Simulation summary

Cl-covered Si(001)-2×1, band of the Ge-Cl stretch of Cl bonded to Ge (one mode per cell) at the reacting site before the step H(g) + Cl* → HCl(g) (at a surface Ge atom next to Si), 2.4 nm² cell by r2SCAN+rVV10 (remark: not checked against measurements; this method's intensities are noisy on Si and Ge, and weak ones by twofold or more) → surface-normal component of the infrared intensity per cell 8.2 km/mol
clean Mo(110), reaction RuO4 → Ru* + O* + O* + O* + O*, 1.12 nm² cell, gas at 10 Pa by transition-state theory on optB88-vdW//r2SCAN+rVV10 (remark: r2SCAN+rVV10 missed its lab check on sticking probabilities) → log10 of the net rate per site in s⁻¹ at 150 °C, for this reaction in the absence of competing ones -16.5, log10 of the net rate per site in s⁻¹ at 250 °C, for this reaction in the absence of competing ones -10.7, log10 of the net rate per site in s⁻¹ at 350 °C, for this reaction in the absence of competing ones -6.8, log10 of the net rate per site in s⁻¹ at 450 °C, for this reaction in the absence of competing ones -3.9
H-covered Ru(0001) (θ = 1 ML, fcc sites), surface Ru atom (bonded to 2 H and 9 Ru; level with the adsorbate-free surface's top heavy atom; one of 3 alike) beside reacted (3-aminopropyl)triethoxysilane (turned into C9H24NO3Si (with H from the slab, with no bond to the surface)), coverage 0.63 per nm² by r2SCAN ΔSCF on r2SCAN+rVV10 geometries (remark: its lab check passed, but had no case like this; other products may be lower) → E<sub>B</sub>(Ru 3d5/2) (E<sub>F</sub> = 0, calibrated to one experimental line) 279.71 eV, Ru 3d5/2 binding energy shift relative to the substrate peak -0.29 eV, initial-state part of BE(Ru 3d5/2) − BE(substrate Ru 3d5/2) -0.22 eV, ΔBE_final(Ru 3d5/2) vs. substrate peak -0.07 eV
amorphous InGaZnO4, In atom (bonded to 6 O; 3.37 Å from the defect) at an O vacancy (charge +2; the missing O was bonded to 1 In, 1 Ga and 1 Zn; nearest metals In at 2.1 Å, Ga at 2.3 Å, Zn at 2.4 Å, In at 3.0 Å and In at 3.4 Å) by LAK on r2SCAN geometries (remark: such values missed their lab check, which had only other elements; a learned potential made the glass) → ¹¹⁵In quadrupolar coupling constant C_Q -205 MHz